Q: What does r2SCAN on PBEsol geometries give for randomly placed interstitial N atoms in cobalt monosilicide (P2₁3) (12.0 for every 100 sites of the host lattice, starting from ferromagnetic order) (remark: some moments ended antiparallel, which may not be the lowest order; not fully relaxed; this functional tends to overestimate metals' moments)?
A: The average magnitude of the atomic magnetic moments is 0.11 μB and the max. abs. site magnetic moment is 1.05 μB.

Q: What does r2SCAN on PBEsol geometries give for randomly placed Ti atoms on Al sites in titanium trialuminide (I4/mmm) (D022 structure, 6.2 per 100 lattice sites (8% of the Al sites), ferromagnetic starting moments) (remark: this functional tends to overestimate metals' moments; relaxed without spin)?
A: The average magnitude of the atomic magnetic moments is 0.04 μB and the max. abs. site magnetic moment is 0.55 μB.

Task: estimate the LDA on PBEsol geometries result for amorphous Ni72Al18C10 (melt-quenched, begun with parallel moments) (remark: some light atoms bonded to each other; a learned potential made the glass).
Answer: average absolute atomic magnetic moment 0.00 μB and maximum on-site moment magnitude 0.00 μB